Computed values

Within r²SCAN, RuB2 (Pmmn) (+1% uniaxial strain along [001]) (remark: without LO-TO splitting) is found to have an ω_max(Γ) of 837 1/cm.